Calculated properties

HSE run on HfZrO4 (space group Pc), Ga on Hf's site next to W on Hf's site, polar orthorhombic phase, Hf and Zr in alternate (001) planes, charge -2, spin 3/2, about C1 symmetry, nucleus: O with 1 Hf at 2.03 Å and 2 Zr at 2.03 to 2.15 Å, 2.86 Å from the atom with the most spin finished: principal ¹⁷O hyperfine value (smallest in size) = -7.65 MHz, principal ¹⁷O hyperfine value (middle in size) = -7.66 MHz, principal ¹⁷O hyperfine value (largest in size) = -10.4 MHz, core-polarization part of the isotropic ¹⁷O hyperfine coupling = 0.41 MHz
LAK on r2SCAN geometries run on calcium-doped P6₃mc ZnO with 1.39% substitution on the zinc sublattice (5.9×10²⁰ dopant atoms/cm³), periodically repeated neutral dopants, lattice constants fixed at the undoped r2SCAN values, no SOC (remark: not checked against measurements) finished: number of free carriers per dopant in the host's bands = 0.00
LAK on r2SCAN geometries run on amorphous gallium zinc oxide with an atomic Ga:Zn ratio of 1:1, O atom (bonded to 1 Ga and 2 Zn; 3.58 Å from the defect) at an O vacancy (charge +2; the missing O was bonded to 2 Ga and 2 Zn; nearest metals Ga at 1.9 Å, Zn at 2.2 Å, Zn at 2.3 Å, Ga at 3.3 Å and Zn at 3.6 Å) (remark: such values missed their lab check; a learned potential made the glass; includes a lasting rearrangement of the glass) finished: quadrupole coupling C_Q of ¹⁷O = 4.29 MHz
HSE06-D3(BJ)//r2SCAN+rVV10 run on H/Ge(111) at a coverage of one H on every top-layer Ge atom, etch step (*Ge)Si(OH)3 + HF(g) + H2O(g) → *GeH + H2O(g) + SiF(OH)3(g) (HF breaking the last Si-Ge back bond, with H2O as the proton's relay), cell area 1.25 nm² (remark: r2SCAN+rVV10 missed its lab check on barriers) finished: activation barrier (from the adsorbed state) = 1.23 eV, transition-state energy (relative to the separated reactants) = 0.20 eV, reverse barrier (from the adsorbed products) = 1.79 eV
rev-vdW-DF2 run on bare Ru(0001), band of the rock of CH2 bonded to C and three Ru (2 modes per cell) at the reacting site after the step ZnEt* → Zn* + Et* (earlier: ZnEt2 dissociates at its bond to Et), 1.0 nm² cell (remark: not checked against measurements; the product may have lower forms) finished: infrared intensity (per cell, field normal to the surface) = 0.0 km/mol
r2SCAN ΔSCF on r2SCAN+rVV10 geometries run on hydroxylated monoclinic HfO2(-111) surface (2.3 terminal OH/nm², 2.3 bridging OH/nm²), C atom (in C5CrO5; bonded to O and Cr; C-O 1.14 Å, C-Cr 1.93 Å; one of 4 alike) of the adsorbed product of the step Cr(CO)6 → Cr(CO)5* + CO, at a coverage of 0.76/nm² (remark: not checked against measurements; the product may have lower forms) finished: initial-state part of the C 1s shift (relative to C bonded to O and Cr in gaseous Cr(CO)6) = -0.21 eV
HSE run on N on O's site with added H near the interface of amorphous Al2O3 on amorphous InGaZnO4, 6.5 Å into the amorphous InGaZnO4 from interface 1 (remark: one site in one model; the passivant doesn't stay bonded at the defect; this method missed its lab check) finished: isotropic N-14 hyperfine coupling of the atom with the most spin (charge state +3) = 32.7 MHz
r²SCAN run on regular Ge-Ge bond with added NH near the interface of nitrided GeO2 on Ge(001), d_int = 1.1 Å (in Ge, from interface #2) (remark: one site in one model; the defect moves or rebonds away from this site; this method missed its lab check) finished: N-H bond length (charge state 0) = 1.024 Å, harmonic N-H stretch wavenumber (charge state 0) = 3271 cm-1, anharmonic N-H stretch wavenumber (charge state 0) = 3021 cm-1, harmonic N-D stretch wavenumber (charge state 0) = 2390 cm-1, anharmonic N-D stretch wavenumber (charge state 0) = 2258 cm-1
GGA-PBEsol run on alpha-cristobalite SiO2 (101) surface carrying 4.9 × 10¹⁴ single silanols/cm², band of the O-H stretch of hydrogen-bonded OH bonded to Si (one mode per cell) at the reacting site after the step O-SiMe3* + MoO2Cl2 → O-MoO2Cl* + SiMe3Cl (earlier: SiMe3(NMe2) binds at O-H and loses NMe2 as HNMe2), 1.6 nm² surface cell (remark: not checked against measurements; the product may have lower forms; rough, from few k-points) finished: infrared intensity (per cell, summed over both in-plane directions) = 1300 km/mol
ωB97X-D3(BJ) run on gaseous Nb(SiCl3)I4 finished: dipole moment = 1.98 D
r²SCAN run on amorphous gallium zinc oxide with an atomic Ga:Zn ratio of 1:5, Zn atom (neighbours O at 1.93, 1.94, 2.09 and 2.19 Å; nearest metal Zn at 2.80 Å; 3.3 Å from the defect) at an O vacancy (charge +2; the missing O was bonded to 4 Zn; nearest metals Zn at 2.0 Å, Zn at 2.2 Å, Zn at 2.6 Å, Zn at 2.9 Å and Zn at 3.3 Å) (remark: such values missed their lab check; a learned potential made the glass; the sign means little, as η is near 1) finished: quadrupole coupling C_Q of ⁶⁷Zn = 31.9 MHz, field-gradient asymmetry η = 0.92
r²SCAN run on Al2Pt (space group No. 225), C1 (fluorite) structure, pulled along [111] with a hydrostatic tensile preload held at 2 GPa, other stresses relaxed, stress and strain net of the preload finished: strain enthalpy (at 1% tensile strain) = 0.7 meV/atom, strain enthalpy (at 2.5% tensile strain) = 4.3 meV/atom, strain enthalpy (at 5% tensile strain) = 16.4 meV/atom, strain enthalpy (at 7.5% tensile strain) = 35.6 meV/atom, strain enthalpy (at 10% tensile strain) = 60.4 meV/atom, strain enthalpy (at 12.5% tensile strain) = 89.4 meV/atom
TASK on r2SCAN geometries run on P-4m2 phase of InAlP2 with beryllium substituted for 6.25% of its aluminum atoms (6.8×10²⁰ dopants per cm³), periodically doped ordered alloy, neutral impurities, r2SCAN cell parameters from before doping, excluding SOC (remark: not checked against measurements) finished: shift of the valence band edge on doping (aligned at the host's cores) = 0.086 eV, spectral weight kept by the valence band edge = 99 %, share of the valence band edge on Be = 0.4 %, shift of the conduction band edge on doping (aligned at the host's cores) = 0.073 eV, spectral weight kept by the conduction band edge = 100 %, share of the conduction band edge on Be = 0.4 %
r²SCAN run on RhSi (space group Pnma), Sn on Rh's site (remark: not checked against measurements) finished: solution energy (against bulk Sn and bulk Rh) = 3.43 eV
RPBE//r2SCAN+rVV10 run on hydroxylated m-ZrO2(001) (7.5 bridging OH/nm²) after adsorption of 3.7 HCl/nm², 1.07 nm² supercell finished: shift of the vacuum level from the unmodified surface (against the potential deep in the slab) = 1.32 eV
DD-PBE0 on HSE06 geometries run on β-Ga2O3, defect pair of a beryllium-on-gallium substitution and a titanium-on-gallium substitution, charge +1, spin 1/2, on the Ga site with 4 O at a mean 1.84 Å and the Ga site with 6 O at a mean 2.00 Å, about Cs symmetry, nucleus: Ga with 6 O at 1.94 to 2.10 Å, 4.18 Å from the atom with the most spin, mean of 2 alike finished: quadrupole coupling eQVzz/h of ⁶⁹Ga = 9.17 MHz, net spin on the atom (in its Voronoi cell) = 0.000 electrons